| crystal | symmetry | case | method | remark | result |
|---|---|---|---|---|---|
| hexagonal CdSe | - | Pb replacing Cd | DD-RSH-CAM | - | FWHM at 300 K of the luminescence from electron capture by a centre of charge +1 0.35 eV |
| In-O bond-breaking step in wet etching of In2O3 (modeled by the In(OH)2(H2O)-OIn(OH)2(H2O) cluster) by liquid water | - | 3 extra explicit H2O, pure water, hydrolysis reaction | ωB97M-V/SMD//B3LYP-D4 | this method missed its lab check; includes the metal's uptake of water; the metal may hold too few waters; forms with a further bridge, which can be much lower, were left out | ΔG of the reactant complex vs. separated reactants (25 °C) -50.9 kJ/mol; ΔG‡ (In–O cleavage, 25 °C, vs. separated reactants) -19.2 kJ/mol; ΔGPC relative to isolated reactants (T = 25 °C) -23.3 kJ/mol |
| Pd_3 cluster on α-cristobalite SiO2(101) functionalized with F at 4.9 per nm² | - | most stable cluster geometry obtained, surface reaction not included | r2SCAN+rVV10 | this method missed its lab check; this method wrongly makes the bulk metal magnetic | energy per metal atom referenced to the bulk phase of the metal 2.73 eV |
| amorphous indium zinc oxide with an atomic In:Zn ratio of 1:2 | - | O atom (bonded to 1 In and 3 Zn; 3.23 Å from the defect) at an O vacancy (charge 0; the missing O was bonded to 1 In and 3 Zn; nearest metals Zn at 1.5 Å, Zn at 1.7 Å, Zn at 1.8 Å, In at 2.8 Å and In at 2.9 Å) | DFT-r2SCAN | such values missed their lab check; a learned potential made the glass | NQCC C_Q for ¹⁷O 2.61 MHz; η (EFG) 0.57 |
| rhombohedral Bi2Te3 | R-3m, #166 | C interstitial defect | DFT-HSE06 | a lower state may be missing; spin-orbit coupling matters here, and is left out; a charge may not be stable; this method missed its lab check | charge-state transition level (4+/3+) referenced to the VBM 0.24 eV; charge-state transition level (3+/2+) referenced to the VBM 0.26 eV |
| Si–N bond cleavage by F⁻ in the silicon nitride cluster model Si(NH2)F2-N(SiH3)2 in aqueous solution | - | with 3 extra explicit solvent waters and 1 molar etchant, a second alternative (associative) to the lowest-lying pathway found | ωB97M-V/C-PCM//B3LYP-D4 | this method missed its lab check; ωB97M-V's Si-N barriers are far below those from measured etch rates | ΔG‡(25 °C, largest rise from reactants or any earlier minimum) 74.0 kJ/mol |
| polar orthorhombic (Pca21) ZrO2 with La on 6.25% of the cation sites and Nb on 6.25% of the cation sites | - | (001) film, equibiaxial strain -2%, one SQS realization, cell contents Zr28La2Nb2O64 | r2SCAN+rVV10 | not checked against measurements | calculated band-gap energy (counting any defect levels) 3.55 eV |
| HfO2 + 6.25 at.% Sc (cation basis), orthorhombic Pbca, antipolar, with 1.56% of O sites empty to balance the dopant charge | - | -2% biaxial strain relative to the polar phase's (001) plane, lowest-energy orientation for this phase, one Hf30Sc2O63 SQS cell | DFT (LDA) | not checked against measurements | smallest pseudocubic lattice constant 4.877 Å; intermediate pseudo-cubic cell parameter 5.071 Å; longest pseudocubic lattice constant 5.181 Å |